{"compound": "thermal ALD of Ni on Ni(111) from Ni(dmap)2, then CH3CH2I, then H2", "system": "doses: 10 Pa for 2 s then 100 Pa for 10 s then 100 Pa for 10 s, with 5 s purges, dmap: 1-dimethylamino-2-propoxide", "method": "a mean-field microkinetic model on r2SCAN+rVV10//rev-vdW-DF2 (worse than guessing on published processes)", "remark": "this model missed its lab check; the model has no sink for the precursor's carbon, so any that stays limits growth; no sign that the precursor is stable", "upper edge of the ALD window within the scanned range of 50 to 400 °C [°C]": 400}
{"compound": "thermal atomic layer deposition of Ru on Ru(0001) using [RuCl2(CO)3]2 and B2H6", "system": "doses: 10 Pa for 2 s then 100 Pa for 10 s, with 5 s purges", "method": "a mean-field microkinetic model on optB88-vdW//rev-vdW-DF2 (worse than guessing on published processes)", "remark": "this model missed its lab check; the model has no sink for the precursor's carbon, so any that stays limits growth; no sign that the precursor is stable; near this end, growth counts as unlimited only by its amount, and may be saturated", "upper edge of the ALD window within the scanned range of 50 to 400 °C [°C]": 100}